Calculated properties

initially bare amorphous Al2O3, after replacing 2.7 O per nm² by 2 Br each, removal of one surface atom as AlBr3(g), 1.11 nm² cell by r2SCAN+rVV10 (remark: not checked against measurements; a rebuilt layer, which a real surface needn't reach; an upper bound; one patch of a glass that a learned potential made) → minimum removal energy over the sites sampled, any ligands coming from the surface 4.38 eV
I-covered Ir(100) at a coverage of 6.8 I atoms/nm², starting from the clean surface, removal of one surface atom as IrI3(g), lateral cell area of 1.18 nm² by r2SCAN+rVV10 (remark: not checked against measurements; an upper bound) → minimum removal energy over the sites sampled, any ligands coming from the surface 7.84 eV
initially bare GaAs(110), after adsorbing 3.0 F per nm², removal of one surface atom as GaF3(g), 1.35 nm² cell by rev-vdW-DF2//r2SCAN+rVV10 (remark: not checked against measurements; a rebuilt layer, which a real surface needn't reach; an upper bound) → minimum removal energy over the sites sampled, any ligands coming from the surface 4.28 eV
β-Si3N4(0001) with 6.0 OH and 6.0 NH per nm², after adsorbing 0.7 HCl per nm², removal of one surface atom as NH3(g), 1.50 nm² cell by RPBE//r2SCAN+rVV10 (remark: not checked against measurements; an upper bound; the starting surface has a lower form) → minimum removal energy over the sites sampled, any ligands coming from the surface 3.28 eV
4H-SiC(11$\bar{2}$0), originally bare, with an adsorbed HF density of 7.5 nm⁻², removal of one surface atom as SiF4(g), lateral cell area of 1.07 nm² by rev-vdW-DF2//r2SCAN+rVV10 (remark: not checked against measurements; an upper bound) → minimum removal energy over the sites sampled, any ligands coming from the surface 9.42 eV
8.2 Br atoms nm⁻² on initially bare Si$_{0.5}$Ge$_{0.5}$(100) with p(2×2) buckled dimers, removal of one surface atom as GeBr4(g), lateral cell area of 1.23 nm² by rev-vdW-DF2//r2SCAN+rVV10 (remark: not checked against measurements; a rebuilt layer, which a real surface needn't reach; an upper bound; one random arrangement of the alloy) → minimum removal energy over the sites sampled, any ligands coming from the surface 4.35 eV